Calculated properties

* ZrTiV2S8 [C2/m]: LDA calculated electronic band gap 0.00 eV
* K3Ta2BiO9 [P-3m1]: HSE12 calculated smallest direct gap 3.908 eV
* GaAsS4 [I-4], at 4.5 gigapascals: PBEsol static εr 12.5
* MgAl2ZrO6 [P-3m1]: TM (remark: doubtful) orientationally averaged effective hole mass (harmonic average) 1.951 m_0
* RbCdBiF6 [P312]: PBEsol elastic stiffness coefficient c33 18.52 GPa, elastic stiffness coefficient c44 9.79 GPa, VRH Poisson's ratio 0.332, longitudinal wave velocity of the polycrystalline aggregate 2.731 km s⁻¹, aggregate shear-wave velocity VS 1.368 km s⁻¹, Debye temperature from elastic constants 166.4 K
* Cd2Ga2S5 [P-3m1]: PET-OMAD-S+D3(BJ) (machine-learned potential) (remark: without LO-TO splitting) maximum zone-center phonon frequency (no LO-TO splitting) 438 1/cm
* Pd3Al2 [I4/mmm]: LAK (remark: doubtful: it includes the strain energy of another functional's geometry) formation enthalpy -0.73 eV atom⁻¹
* magnesium peroxide (MgO2) [Cmcm]: MACE-MPA-0 (machine-learned potential) volume per atom 10.7 Å3/atom